At the PBEsol level, I6Rb3Y (space group No. 148) shows a mh* (harmonic average over directions) of 0.918 m0, a Voigt–Reuss–Hill shear modulus of 2.99 GPa, an aggregate Young's modulus Y (VRH) of 8.12 GPa, a C11 of 16.85 GPa and a C12 of 9.78 GPa.
At the GAM level, SnV2 (space group No. 139) ((100) biaxial strain, ε = +1%) shows a minimum optical phonon frequency ω_min at the Γ point (imaginary modes negative) of 192.2 cm-1.
According to PBEsol, ReRh2 (space group No. 71) has a volume per atom of 13.8 Å3/atom.
At the HSE06 level, AlBGaInP4 (space group No. 6) shows a volume per atom of 19.2 Å3/atom.
According to r2SCAN, Ru5Ti (space group No. 65) has a calculated density of 10.95 g/cc, a mean nearest-neighbor separation of 2.613 Å, a cell parameter a of 3.785 Å, a unit-cell edge length b of 11.77 Å, a unit-cell parameter c of 3.768 Å and an average distance from the Ru site to its 12 nearest neighbors of 2.698 Å.
At the r2SCAN+rVV10 level, SrCa3Rh (space group Pm-3m) shows a formation energy of -0.17 eV atom⁻¹.
At the HSE06+D3(BJ) level, Ga3Se2Te (space group No. 8) (under biaxial strain of +1% in the (001) plane, other dimensions fixed) shows a calculated band gap Eg of 1.36 eV.
According to HISS, Cu2HgGeSe2Te2 (space group Fmm2) (remark: doubtful) has a calculated band gap Eg of 0.51 eV.
At the AM05 level, HfP2Pd2 (space group No. 164) shows a volume per atom of 15.9 Å3/atom.
According to HSE06, YZrPb (space group P4/nmm) has a volume per atom of 26.8 Å3/atom.
At the RS-DDH level, HfS3Se3Zr2 (space group No. 156) shows a calculated minimum direct band gap of 1.895 eV.
According to r2SCAN, Ag3Bi2K3 (space group No. 166) has a static εr of 14.0.
At the HSE06 level, CdMgTe3Zn (space group No. 8) shows a formation energy of -0.75 eV atom⁻¹.
According to BEEF-vdW, CuV3 (space group No. 223) has a total magnetic moment per atom of 0.22 μB per atom.
At the PBEsol level, NTi3 (space group No. 65) shows a room-temperature resistivity of 29.2 μΩ cm.
At the HSE06 level, ordered AcLuTe2.5S0.5 (space group No. 8) shows an avg. distance from S to its 2 NNs of 2.764 Å and an avg. distance from Te to its 2 NNs of 3.010 Å.
At the SevenNet-0 (machine-learned potential) level, ordered CdPbS0.5Se1.5 (space group No. 156) shows a C44 of 1.90 GPa and a VRH Poisson's ratio of 0.424.
According to HSE06, Mo2NiPt3 (space group No. 187) has a minimum optical phonon frequency ω_min at the Γ point (imaginary modes negative) of 54.29 cm-1.
According to PBEsol, ordered Sr0.5Ca0.5SnTe1.5S0.5 (space group No. 6) (remark: doubtful) has a static εr of 28.0.
According to HSE12s, HfW (space group P4/nmm) has a volume per atom of 18.9 Å3/atom.
At the PBEsol level, ordered PbS0.2Se0.4Te0.4 (space group No. 166) (remark: doubtful) shows a me* of 0.12 m0.
At the PBEsol level, RuPt3 (space group Pmmm) (on the lattice of RuIr3) (remark: doubtful) shows an avg. Fermi velocity vF of 3.682 10⁵ m/s.
At the HSE06 level, Al6Co2IrTi3 (space group No. 65) shows a volume per atom of 14.0 Å3/atom.
According to HSE06+BSE, BaO8SnV2 (space group No. 164) has a binding energy E_bind of the lowest momentum-direct exciton of 1.766 eV, a lowest optically allowed excitonic transition energy of 3.840 eV and a refractive index n at 589 nm with electron-hole interaction of 1.931.